First-principles data

## Co3Si4O10(OH)2 (space group P-1), scheme: MBD-FI, parts: layers
HSE06+TS (on r2SCAN+U+rVV10's structures) results
interlayer binding energy at the HSE06+TS level: 21.3 meV/Å^2

## MgSn2WO6 (space group R3)
HSE results
ΔEf: -1.91 eV atom⁻¹

## Ni12Cu2Al13Ge2 (space group P4/m)
r²SCAN results
cell volume per atom: 12.2 Å^3/atom

## Mg(BF4)2 (magnesium tetrafluoroborate) (space group C2/m)
r2SCAN+rVV10 results
ΔEf: -3.32 eV atom⁻¹

## AsO2 (space group Pnma)
r2SCAN+rVV10 results
ρ_calc: 4.42 g/cm3
energy relative to competing phases: -6 meV per atom
cohesive energy per atom: 4.20 eV atom⁻¹

## PtAl3 (space group Cmcm), (041) surface
r²SCAN results
work function Φ: 4.14 eV

## Tc2Fe (space group I4/mmm)
OFR2 results
remark: the magnetic order is undecided
maximum magnetic moment on an individual atom: 2.64 Bohr magnetons
net magnetization: 0.91 T
magnitude of the spin polarisation P at the Fermi energy: 2 %
FM stabilisation energy against the most favourable competing order: 2 meV per magnetic atom

## Ni10Cu2Zn4N3 (100) surface (space group I4/mmm)
the study of adsorption in HSE06 (starting from r2SCAN's structures) results
adsorption energy E_ads of N at the HSE06 level: -0.56 eV
adsorption energy E_ads of O at the HSE06 level: 0.56 eV
difference in adsorption energies (N minus O) at the HSE06 level: -1.12 eV

## LaTaN2 (space group R-3m)
r²SCAN results
cell volume per atom: 13.4 Å^3/atom

## Ni5SnBi (space group Cmcm)
r²SCAN results
ρ_calc: 9.88 g/cm3
cohesive energy per atom: 4.09 eV atom⁻¹
DOS at EF: 0.92 per eV per atom

## As2Te2Se (space group R-3m)
optB86b-vdW results
net magnetic moment μ: 0.00 μB per atom

## Sc2TeS2 (space group Immm)
r2SCAN+rVV10 results
ΔEf: -1.93 eV atom⁻¹

## SrCu2O3 (space group Cmmm)
r2SCAN+U results
maximum magnetic moment on an individual atom: 0.59 Bohr magnetons
net magnetization: 0.00 T
FM stabilisation energy against the most favourable competing order: -167 meV per magnetic atom

## Nb5Si2S4 (space group I4/mcm), (001) surface
r²SCAN results
work function Φ: 5.30 eV

## Ba6Zn2MnHfMo2O18 (space group I4/mmm)
r²SCAN results
bulk modulus B0: 143 GPa

## LiLa2CuO6 (space group R-3)
r²SCAN results
cell volume per atom: 11.2 Å^3/atom